DFT results

We ran r2SCAN+rVV10 on matlockite-type CaBrF and found that its calculated Eg is 5.74 eV.